Calculations on tetragonal LaPt2Ge2 [I4/mmm] with PET-OMAD-S (machine-learned potential) yield a lowest Γ-point phonon frequency excluding acoustic modes (imaginary reported as negative) of 26.55 cm^-1.

With DFT (PBEsol), we obtain for Pb3SnS4 [R-3m] (at 4 GPa) a lowest Γ-point phonon frequency excluding acoustic modes (imaginary reported as negative) of 46.71 cm^-1.